First-principles data

We ran DFT (r2SCAN) on Sr4Zr3O10 (I4/mmm) (+3% uniaxial strain along [100]) and found that its effective mass of electrons is 0.55 m0.
When As4Mg2SiSn (I-4, no. 82) (ε_biax = -2% in the (100) plane) is calculated with DFT (r2SCAN) (remark: doubtful), the effective mass of electrons is 0.20 m0.
We ran r2SCAN-L on Cd3MgSe3Te (Amm2, no. 38) and found that its effective mass of electrons is 0.13 m0.
We ran DFT (r2SCAN) on Hg3PbS2Se2 (Cmm2, no. 35) and found that its effective mass of electrons is 0.34 m0.
We ran rVV10 on C32H30O8S2 (P-1, no. 2) (at p = 2 GPa) (remark: doubtful) and found that its effective mass of electrons is 3.72 m0.
We ran rev-vdW-DF2 on In2O5Zn2 (P-3m1, no. 164) and found that its effective mass of electrons is 0.18 m0.
We ran LAK on TlPbI3 (Cmcm) (+3.6% biaxial strain in the (001) plane) and found that its effective mass of electrons is 0.43 m0.
We ran DFT (r2SCAN) on C4H10N2O4 (P21/c, no. 14) (remark: doubtful) and found that its effective mass of electrons is 3.88 m0.
We ran DFT-LDA on C22H12N2O2S (P-1) (remark: doubtful) and found that its effective mass of electrons is 4.64 m0.
We ran DFT (r2SCAN) on X2-yttrium orthosilicate (ε_biax = +1.5% in the (010) plane) and found that its effective mass of electrons is 0.59 m0.
When Al3Ge2NbO14Sr3 (P321, no. 150) is calculated with DFT (PBEsol), the effective mass of electrons is 1.29 m0.
When CaS4Sr (C2/m, no. 12) is calculated with TASK, the effective mass of electrons is 0.37 m0.
We ran GLLB-SC on In2S3 (R-3c) (+1.8% shear strain between [11-20] and [1-100]) and found that its effective mass of electrons is 0.11 m0.
We ran PBEsol+D3 on BaSrTl2I6 (R3) (+4.5% uniaxial strain along [0001]) (remark: doubtful: it relaxed to a cell whose proportions differ from the given one's by over 8%) and found that its effective mass of electrons is 0.77 m0.
We ran DFT (r2SCAN) on LuSe4Ta (P2/c, no. 13) (shear strain of +5.4% between the [001] and [010] directions) and found that its effective mass of electrons is 1.27 m0.
When AgGaHg2Te4 (I-4, no. 82) is calculated with TASK, the effective mass of electrons is 0.04 m0.
We ran hybrid DFT (HSE06) on Cd4Pb2Se3Te3 (Cm, no. 8) and found that its effective mass of electrons is 0.35 m0.
When O6SrTeZr (P312, no. 149) (at p = 9 GPa) is calculated with TPSS, the effective mass of electrons is 0.56 m0.
We ran r2SCAN+rVV10 on monoclinic aluminum niobate (uniaxial [010] strain of -1.6%) (remark: doubtful) and found that its effective mass of electrons is 1.38 m0.
When CrKLiO4 (I-4, no. 82) is calculated with r2SCAN+rVV10, the effective mass of electrons is 4.27 m0.
We ran AK13 on Al2Mg2S2Se3 (P-3m1, no. 164) and found that its effective mass of electrons is 0.51 m0.
When F8Ga2Hf (C2/m, no. 12) is calculated with hybrid DFT (HSE06) (remark: doubtful), the effective mass of electrons is 1.00 m0.
We ran hybrid DFT (HSE06) on CdMgSb4Sn2 (I-4, no. 82) and found that its effective mass of electrons is 0.04 m0.
We ran LAK on AsPS6Sn (R3, no. 146) and found that its effective mass of electrons is 0.34 m0.
We ran SCAN+rVV10 on AgGaS2 (silver gallium sulfide) (P3m1, no. 156) (+3% [11-20] uniaxial strain, lateral dimensions fixed) (remark: doubtful: the cells may differ in a second way, such as a distortion that only some of them made, so their differences needn't come from the stated change) and found that its effective mass of electrons is 0.43 m0.
We ran DFT (r2SCAN) on MgHgSe2 (R3m) and found that its effective mass of electrons is 0.08 m0.
When Ba3Cu2O5S2Sc2 (I4/mmm, no. 139) is calculated with DFT (r2SCAN), the effective mass of electrons is 0.46 m0.
When AlO3Sb (Cm, no. 8) is calculated with DFT (PBEsol), the effective mass of electrons is 0.39 m0.
We ran revTPSS on BaBrLaO2 (I4mm, no. 107) and found that its effective mass of electrons is 0.49 m0.
We ran DFT (r2SCAN) on MgO8Zn7 (Cm, no. 8) (ε_biax = -1.6% in the (100) plane) and found that its effective mass of electrons is 0.22 m0.
We ran DFT (r2SCAN) on BaHSb (P1, no. 1) (+3% biaxial strain in (010), no Poisson relaxation) (remark: doubtful) and found that its effective mass of electrons is 0.24 m0.
When Lu2S3 (lutetium sulfide) (Pnma, no. 62) is calculated with r2SCAN+D3(BJ), the effective mass of electrons is 0.42 m0.